First-principles data

IrMgBa2O6 (P63mc) was studied in HSE, where its calculated band gap Eg equals 2.02 eV.